Task: estimate the r2SCAN result for the Na_{Ta} defect (site 1 of 2) in O11 Sr1 Ta4 (P6322) (1 in every 8 substituted).
Answer: ΔE_sub 14.34 eV

Task: estimate the TM result for the Ge_{Sb} defect in Mn2 Sb2 Sr1 (P-3m1) (1 in every 12 substituted) (remark: doubtful: it includes the strain energy of another functional's geometry).
Answer: ΔE_sub 0.49 eV

Q: What does PET-OMat-S (machine-learned potential) give for the Au_{Cu} defect in As1 Cu1 O4 (I-4) (1 in every 4 substituted)?
A: The ΔE_sub is 0.67 eV.

Task: estimate the MS0 result for the Ge_{O} defect (site 3 of 5) in monoclinic Y2O3 (C2/m) (1 in every 27 substituted) (remark: doubtful: it includes the strain energy of another functional's geometry).
Answer: ΔE_sub 10.22 eV

Q: What does TM give for the Se_{P} defect in Ca2 Cu4 P1 Si3 (P4mm) (1 in every 4 substituted) (remark: doubtful: it includes the strain energy of another functional's geometry)?
A: The ΔE_sub is 0.25 eV.

Task: estimate the AM05 result for the P_{Te} defect in Hf6 Ni1 Te2 (P31m) (1 in every 6 substituted) (remark: doubtful: it includes the strain energy of another functional's geometry).
Answer: ΔE_sub -1.35 eV

Task: estimate the AM05 result for the Ta_{Sc} defect in Ca1 Pt2 Sc1 Ti1 (I-4m2) (1 in every 5 substituted) (remark: doubtful: it includes the strain energy of another functional's geometry).
Answer: ΔE_sub 1.17 eV

Q: What does PBEsol give for the Li_{Ga} defect in Ga1 Mn2 Ta1 (P4/mmm) (1 in every 8 substituted)?
A: The ΔE_sub is 1.73 eV.

Task: estimate the optB88-vdW result for Bi substituting for Te (site 3 of 4) in Nb2MoSe2Te4 (P3m1) (1 in 16) (remark: doubtful: it includes the strain energy of another functional's geometry).
Answer: ΔE_sub 1.16 eV

Task: estimate the PBEsol result for the W_{Si} defect in ZnSiO3 ilmenite (1 in every 8 substituted).
Answer: ΔE_sub 4.96 eV

Task: estimate the MS-PBEl result for the Sc_{Zr} defect (3-fold site) in C2 Sn1 Zr3 (P63/mmc) (1 in every 18 substituted) (remark: doubtful: it includes the strain energy of another functional's geometry).
Answer: ΔE_sub 0.19 eV

Task: estimate the PBEsol result for the Au_{Pt} defect (next to 5 Pt, 8 Sc and 1 Zn) in Pt4 Sc5 Zn1 (P4/mmm) (1 in every 16 substituted).
Answer: ΔE_sub 0.82 eV